DFT (r2SCAN) gives magnesium cadmium telluride (Mg₃CdTe₄) in Pm3̄m, cubic a reflectivity R(λ = 589 nm) of 29.99 %, a 589 nm refractive index of 3.409, an extinction coefficient k at 589 nm of 0.195, a 193 nm refractive index of 1.579 and an extinction coefficient k at 193 nm of 2.591.